Simulation summary

* Cd<sub>2</sub>Tb (space group P6/mmm, no. 191): r2SCAN plasma frequency 5.19 eV, rms Fermi velocity 6.40 ×10⁵ m/s, resistivity times mean free path 12.3 ×10⁻¹⁶ Ω m², lowest plasma frequency 4.57 eV, highest plasma frequency 6.25 eV, resistivity times mean free path along best axis 8.30 ×10⁻¹⁶ Ω m²
* FeGeO<sub>6</sub>Sb (space group P4<sub>2</sub>nm, no. 102): r²SCAN+U mean Bader charge (Fe) 2.00 e, mean Bader charge (Ge) 2.58 e, mean Bader charge (Sb) 3.11 e, mean Bader charge (O) -1.28 e
* CaCuScTe<sub>3</sub> (space group Cmcm, no. 63): r²SCAN+rVV10 density 5.61 g/cm³
* BrK<sub>3</sub>O (space group P4/mbm, no. 127): r²SCAN+rVV10 electrons per atom (filled shells, K 3p) 6.0, band centre from the valence band top (filled shells, K 3p) -14.01 eV, electrons per atom (filled shells, O 2p) 5.4, band centre from the valence band top (filled shells, O 2p) -0.50 eV, electrons per atom (filled shells, Br 4p) 5.7, band centre from the valence band top (filled shells, Br 4p) -4.15 eV
* Cu<sub>2</sub>NbO<sub>24</sub>P<sub>6</sub>Ti<sub>3</sub> (space group R3, no. 146): r²SCAN+U electrons per atom (filled shells, Cu 3d) 9.8, band centre from the valence band top (filled shells, Cu 3d) -0.69 eV, electrons per atom (filled shells, Ti 3d) 1.9, band centre from the valence band top (filled shells, Ti 3d) -5.86 eV, electrons per atom (filled shells, Nb 4d) 2.6, band centre from the valence band top (filled shells, Nb 4d) -7.43 eV
* As<sub>3</sub>Sc<sub>5</sub> (space group Pnma, no. 62): r2SCAN electrons outside the atoms per formula unit 0.28
* BaSe<sub>3</sub>SrZn (space group Pnma, no. 62): r²SCAN+rVV10 shear modulus 25.5 GPa, Young's modulus 64.5 GPa, Poisson ratio 0.26, density 5.23 g/cm³, hydrostatic bulk modulus 45.5 GPa, universal anisotropy index 0.10
* Mg<sub>2</sub>Pt<sub>3</sub>Sb<sub>3</sub>Ta (space group Cc, no. 9): r2SCAN bulk over shear modulus 2.22, longitudinal sound speed 4.30 km/s, transverse sound speed 2.28 km/s, mean sound speed 2.55 km/s, Debye temperature 277 K, minimum lattice thermal conductivity 0.65 W/(m K)
* F<sub>12</sub>Ni<sub>3</sub>Rb<sub>2</sub>Rh (space group R-3m, no. 166): r²SCAN+U quadrupole coupling size (Ni) 11.4 MHz, highest NQR line (Ni) 5.75 MHz, field gradient Vzz (Rh) -4.77 ×10²¹ V/m², field gradient's asymmetry (Rh) 0.00
* InLa<sub>4</sub>Pd<sub>12</sub> (space group Im-3m, no. 229): r2SCAN plasma frequency 2.89 eV, rms Fermi velocity 4.20 ×10⁵ m/s, resistivity times mean free path 32.0 ×10⁻¹⁶ Ω m²
* O<sub>6</sub>RuSrTa (space group P312, no. 149): r2SCAN energy above hull 51 meV/atom, cohesive energy 6.11 eV/atom, density 6.08 g/cm³, formation energy with spin-orbit coupling -2.429 eV/atom
* FeSc<sub>3</sub> (space group Pnma, no. 62): r2SCAN electrons per atom (filled shells, Sc 3d) 1.9, band centre from the Fermi level (filled shells, Sc 3d) -1.24 eV, electrons per atom (filled shells, Fe 3d) 6.9, band centre from the Fermi level (filled shells, Fe 3d) -2.07 eV
* AlCe<sub>3</sub> (space group Pm-3m, no. 221): r2SCAN magnetisation 0.42 T, spin polarisation at Fermi level 55 %
* Ba<sub>11</sub>S<sub>26</sub>Ta<sub>6</sub> (space group P1, no. 1): r²SCAN+rVV10 volume 26.3 Å³ per atom
* O<sub>10</sub>P<sub>2</sub>Sn<sub>5</sub> (space group P-1, no. 2): r2SCAN elastic constant (C11) 46.3 GPa, elastic constant (C12) 9.4 GPa, elastic constant (C13) 1.4 GPa, elastic constant (C22) 39.2 GPa, elastic constant (C23) 5.2 GPa, elastic constant (C33) 48.3 GPa
* CuHoS<sub>2</sub> (space group Pnma, no. 62): r2SCAN electrons per atom (filled shells, Ho 5d) 1.9, electrons per atom (filled shells, Cu 3d) 9.7, band centre from the valence band top (filled shells, Cu 3d) -1.86 eV, electrons per atom (filled shells, S 3p) 4.8, band centre from the valence band top (filled shells, S 3p) -3.28 eV
* Ba₃Pd₂PaO₉ (space group P3̄m1): r2SCAN sizes of spin moments (with spin-orbit coupling, Pd) 0.29 μB
* Fr₂CuAsBr₆ (space group Fm3̄m): r²SCAN+rVV10 shifted to the HSE06 gap direct absorption at 589 nm 0.00 per μm, efficiency of an ideal solar cell 0.5 μm thick by direct absorption 5.2 %
* C<sub>12</sub>H<sub>8</sub>MoN<sub>2</sub>O<sub>4</sub>Zn (space group P2<sub>1</sub>/m, no. 11): r²SCAN+rVV10 electron mass (along c) 2.4 m_e, electron mass (along b) 7.4 m_e, electron mass (normal to the bc plane) 48 m_e
* AgAu<sub>2</sub>Ba<sub>8</sub>Pt (space group P2/m, no. 10): r2SCAN states at the Fermi level per eV per atom of its element (Ba 5d) 0.75, states at the Fermi level per eV per atom of its element (Pt 5d) 0.056, states at the Fermi level per eV per atom of its element (Ag 4d) 0.014, states at the Fermi level per eV per atom of its element (Au 5d) 0.022
* Ag<sub>2</sub>F<sub>8</sub>Zn (space group P4/mcc, no. 124): r2SCAN elastic constant (C11) 53.5 GPa, elastic constant (C12) 25.2 GPa, elastic constant (C13) 32.7 GPa, elastic constant (C33) 136 GPa, elastic constant (C44) 26.2 GPa, elastic constant (C66) 26.1 GPa
* LaNa<sub>3</sub>Nb<sub>2</sub>O<sub>12</sub>Ti<sub>2</sub> (space group C2, no. 5): r2SCAN electrons per atom (filled shells, Nb 4d) 2.5, band centre from the valence band top (filled shells, Nb 4d) -3.74 eV, electrons per atom (filled shells, O 2p) 4.9, band centre from the valence band top (filled shells, O 2p) -2.24 eV
* Cu<sub>4</sub>NbPd (space group F-43m, no. 216): r2SCAN elastic constant (C11) 300 GPa, elastic constant (C12) 135 GPa, elastic constant (C44) 88.1 GPa
* Br<sub>6</sub>PdRb<sub>2</sub>Sn (space group Fm-3m, no. 225): r²SCAN+rVV10 electrons per atom (filled shells, Sn 5p) 1.7, electrons per atom (filled shells, Br 4p) 5.5, band centre from the Fermi level (filled shells, Br 4p) -3.22 eV
* Al<sub>4</sub>Au<sub>3</sub>La<sub>2</sub>Zr (space group P-4m2, no. 115): r2SCAN states at Fermi level with spin-orbit coupling 0.51 per eV per atom
* CaPSn (space group P4/nmm, no. 129): r²SCAN+rVV10 width of hyperbolic range 0.49 eV, mean interband ε2 from 800 to 2500 nm 5.9
* Yb(IO<sub>3</sub>)<sub>3</sub>·2H<sub>2</sub>O (space group P-1, no. 2): r²SCAN+rVV10 mean Bader charge (Yb) 2.28 e, mean Bader charge (H) 0.63 e, mean Bader charge (I) 2.72 e, mean Bader charge (O) -1.18 e
* Ni<sub>3</sub>S<sub>3</sub>SeV (space group R3m, no. 160): r2SCAN quadrupole coupling size (V) 0.761 MHz, highest NQR line (V) 0.163 MHz, field gradient Vzz (Se) -10.6 ×10²¹ V/m², field gradient's asymmetry (Se) 0.00, field gradient Vzz (S) -5.39 ×10²¹ V/m², field gradient's asymmetry (S) 0.01
* Ge<sub>4</sub>Ir<sub>4</sub>LaSr (space group P4/mmm, no. 123): r2SCAN interband ε2 (0.5 eV) 14, interband ε2 (0.75 eV) 14, interband ε2 (1 eV) 15, interband ε2 (1.25 eV) 19, interband ε2 (1.5 eV) 19, interband ε2 (2 eV) 14
* MgSe<sub>8</sub>Ti<sub>4</sub> (space group C2/m, no. 12): r2SCAN electrons per atom (filled shells, Ti 3d) 2.7, band centre from the Fermi level (filled shells, Ti 3d) -2.96 eV, electrons per atom (filled shells, Se 4p) 4.7, band centre from the Fermi level (filled shells, Se 4p) -3.40 eV
* CoNiPt<sub>2</sub> (space group Cmmm, no. 65): r2SCAN states at the Fermi level per eV per atom of its element (Co 3d) 0.67, states at the Fermi level per eV per atom of its element (Ni 3d) 1.00, states at the Fermi level per eV per atom of its element (Pt 5d) 0.40
* As<sub>2</sub>CoIrTi<sub>2</sub> (space group Pm, no. 6): r2SCAN formation energy -0.89 eV per atom